Calculated properties

* RbLiTlSb (R3m): AM05 effective mass of electrons 0.27 m₀
* AgBC₄P₂N₂ (Cmm2): PBEsol+D3(BJ) (remark: doubtful) effective mass of electrons 2.85 m₀
* LaAgTe₂ (P4̄2₁m): r²SCAN effective mass of electrons 0.33 m₀
* PbSc₂GeO₆ (R3): GGA-PBEsol effective mass of electrons 0.75 m₀
* ordered Mg₀.₅Cd₀.₂₅Zn₀.₂₅Se (R3m): GGA-PBEsol effective mass of electrons 0.12 m₀
* KIrS₂ (P3̄m1): HSE effective mass of electrons 0.44 m₀
* In2Al2AsSb3 (P-4m2): r²SCAN effective mass of electrons 0.05 m₀
* HfN2O6F2 (P-3m1): TASK effective mass of electrons 0.90 m₀
* B₄AsP₃ (P6₃mc): r²SCAN effective mass of electrons 0.29 m₀
* Be3Zn5S7Se (P3m1): HLE16 effective mass of electrons 0.34 m₀
* ordered Cs₀.₅K₀.₅NaTe (P4mm): mBJ effective mass of electrons 0.34 m₀
* LiCd₂GaS₄ (I4̄2m): SG4 effective mass of electrons 0.21 m₀
* KGaAsH (P3m1): HLE16 effective mass of electrons 0.13 m₀
* Sr₂SiF₈ (C2/m): LDA effective mass of electrons 0.54 m₀
* Sc₂InYN₄ (Cmmm): TPSS effective mass of electrons 0.30 m₀
* Ba2Hf3S8 (C2/m): GLLB-SC (remark: doubtful) effective mass of electrons 0.76 m₀
* Cs2K2Cd2Te3Se (C2): r²SCAN effective mass of electrons 0.20 m₀
* ordered Zn₀.₅Cd₀.₅SnP₁.₅As₀.₅ (P1): SG4 effective mass of electrons 0.03 m₀
* MgInAlTe₄ (I4̄): GGA-PBEsol effective mass of electrons 0.33 m₀
* ordered Al₂Se₂.₅S₀.₅ (P1): r2SCAN+rVV10 effective mass of electrons 0.25 m₀
* K₆O₂S (P3̄1m): mBJ effective mass of electrons 0.61 m₀
* Mg₃MoAs₄ (Pmn2₁): GGA-PBEsol effective mass of electrons 1.00 m₀
* ordered Sc₀.₅Al₀.₅YN₂ (P2/m): TM (remark: doubtful: the gap is so narrow that the bands may be inverted) effective mass of electrons 0.26 m₀
* ordered Mg₀.₇₅Zn₀.₂₅Se (P4/mmm): r²SCAN effective mass of electrons 0.27 m₀